* bare Cu(111) versus hydroxylated monoclinic ZrO2(-111), with 4.5 bridging OH per nm², initial uptake of HfCl4 after the inhibitor trimethoxy(propyl)silane (100 Pa; a full layer wherever it stays), precursor at 10 Pa: transition-state theory on optB88-vdW//r²SCAN+rVV10 (no better than guessing on published processes) (remark: r2SCAN+rVV10 missed its lab check on sticking probabilities; first steps on ideal surfaces, not a film's selectivity; the limits are for a further step that takes 1 s or no time; this approach missed its lab check on selectivity; uptake on ZrO2 may be too low) lower limit of log10 of the uptake rate on Cu(111) over that on ZrO2 (150 °C) 5.5, lower limit of log10 of the uptake rate on Cu(111) over that on ZrO2 (250 °C) 2.4, lower limit of log10 of the uptake rate on Cu(111) over that on ZrO2 (350 °C) 0.3, upper limit of log10 of the uptake rate on Cu(111) over that on ZrO2 (150 °C) 13.6, upper limit of log10 of the uptake rate on Cu(111) over that on ZrO2 (250 °C) 12.0, upper limit of log10 of the uptake rate on Cu(111) over that on ZrO2 (350 °C) 10.9